DFT results

AlMe2Cl adsorbed on amorphous SiO2 with 4.1 F per nm², associative (non-dissociative) adsorption at 0.69 nm⁻²; ωB97M-V//r2SCAN+rVV10 (remark: not checked against measurements; one small patch, and a learned potential made the glass; the surface is metastable, as it has a lower form; at best metastable, as a reacted form is lower in r2SCAN+rVV10); energy of adsorption from one-half of an isolated [(CH3)2AlCl]2 molecule -0.04 eV
InGaZnO₄ (No. 10), In on the Ga site, Ga and Zn ordered in rows, charge 0, atom: In with 5 O at 2.07 to 2.22 Å, part of the defect; HSE06 ΔSCF on r2SCAN geometries (remark: such values missed their lab check, which had only other elements); ΔEB(In 3d) relative to the perfect-crystal In site average 0.13 eV
amorphous HfO₂ with 6.7 OH per 100 Å² of surface, reaction O-H* + HfCp2Me2 → O-Hf(C5H5)Me2* + CpH (HfCp2Me2 = bis(cyclopentadienyl)dimethylhafnium) at a full inhibitor layer of bis(dimethylamino)dimethylsilane (bound by SiMe2(NMe2)2 + H* → SiC4H12N* + C2H7N; 1.7 per nm²), surface cell area 1.19 nm², p = 10 Pa; transition-state theory on HSE06-D3(BJ)//r2SCAN+rVV10 (remark: not checked against measurements; an upper limit; from a constrained structure, not a true saddle; includes a rearrangement of the surface; one patch of a glass that a learned potential made; the final products' energy is unknown; the true top may be higher; with estimated vibrations); log10(net TOF / s⁻¹) at 150 °C, without competing reactions -25.5; log10(net TOF / s⁻¹) at 250 °C, without competing reactions -21.2; log10(net TOF / s⁻¹) at 350 °C, without competing reactions -18.2
(2×2)-O/Ru(0001) (0.25 ML, hcp hollow), Cl atom (bonded to Si, and to Ru of the surface) of intact adsorbed SiCl4, adsorbate coverage of 0.99 per nm²; r2SCAN ΔSCF on r2SCAN+rVV10 geometries (remark: its lab check passed, but had no case like this; at best metastable, as a reacted form is lower); Cl 2p3/2 core-level binding energy relative to EF (calibrated against one experimental peak) 200.28 eV
amorphous Si3N4 with 4.3 NH2 and 4.3 NH per nm², H2O adsorbed on a full inhibitor layer of trichloro(propyl)silane (bound by Si(nPr)Cl3 + H* → SiC3H7Cl2* + HCl; 2.6 per nm²), 1.16 nm² cell; optB88-vdW//r2SCAN+rVV10 (remark: r2SCAN+rVV10 missed its lab check on layers' densities and losses; one patch of a glass that a learned potential made; the slab has a lower form); adsorption energy for molecular (undissociated) adsorption, negative if favorable -0.36 eV